First-principles data

SiO2 (amorphous, densified), one NH3 molecule | transition-state theory on PBE0-D3(BJ) on r2SCAN+rVV10 geometries (remark: not checked against measurements; the glass is a bond-switching model; may hold only below about 10^5 Pa; uncertain by an order of magnitude or more; a real film may be far more permeable; in some cells a lower path may be missing, or one of the path's saddles is unconfirmed, so the barrier may be too low) | log10 of the permeability in mol/(m s Pa) (dilute gas, 25 °C, median over 5 cells) -34.7